First-principles data

HSE06 gives Na2LiRhH6 [P-3m1] (+0.8% biaxial strain in the (0001) plane) a calculated electronic band gap of 4.03 eV.
HSE06 predicts that InLiTe2 [No. 164] (-0.75% strain applied along the [11-20] axis) has a lattice constant a of 4.234 angstrom, a unit-cell parameter c of 6.952 angstrom, a mass density of 5.833 g/cm3, an average nearest-neighbour interatomic distance of 2.980 angstrom, a minimum distance from Li to its nearest neighbors of 3.007 angstrom and a largest Li–ligand distance in the first coordination shell of 3.016 angstrom. As measured, unstrained InLiTe2 (tetragonal, I-42d) has a density of 4.87 g/cm³.
PBEsol gives Sn3RuSr [No. 107] (remark: doubtful: the cell is unstable against strain in DFT) an elastic stiffness c11 of 54.23 GPa, an elastic stiffness c12 of 95.68 GPa, an elastic stiffness c13 of 60.98 GPa, an elastic stiffness c33 of 104.1 GPa and an elastic stiffness c44 of 18.28 GPa.
MACE-MPA-0 (machine-learned potential) gives Ca2Ba2SiGeO8 [No. 6] an E_f of -2.87 eV/atom.
PBEsol gives Al2Hg2MgBa [No. 164] an E_f of -0.32 eV/atom.
r2SCAN gives SnIn2CaO6 [No. 146] (+1.5% (10-10) biaxial strain, out-of-plane dimension fixed) a wavenumber of the lowest-lying optical phonon at the Brillouin zone centre (negative if imaginary) of 130.0 cm⁻¹, a mean electronic dielectric constant ε∞ of 4.127 and a directionally averaged long-wavelength refractive index of 2.031.
MS2 predicts that Zn2HfO4 [Cmmm] has a volume of 11.8 Å³ per atom.
vdW-DF gives Co3PdSi4 [No. 146] (remark: doubtful: it includes the strain energy of another functional's geometry) an E_f of -0.20 eV/atom.